adsorbed Mn monomer on Ta(110) stretched biaxially by 3%
functional: r2SCAN+rVV10
nearest-neighbor Ta distance at the saddle point of the minimum-barrier hop: 2.64 Å
elevation above the unadsorbed surface's outermost atom at the activated state of the easiest hop: 2.11 Å
Bader charge at the transition state for the most favourable hop: 0.02 e
adatom local spin magnetic moment, magnitude, by Hirshfeld analysis at the saddle of the minimum-barrier hop: 4.41 μ_B

single Co adatom on the Cu_0.75Ta_0.25 top layer of Cu(100)
functional: r2SCAN+rVV10
remark: the added element's arrangement is assumed
nearest-neighbor Ta distance at the saddle point of the minimum-barrier hop: 2.26 Å
elevation above the unadsorbed surface's outermost atom at the activated state of the easiest hop: 1.67 Å
Bader charge at the transition state for the most favourable hop: -0.09 e
adatom local spin magnetic moment, magnitude, by Hirshfeld analysis at the saddle of the minimum-barrier hop: 1.81 μ_B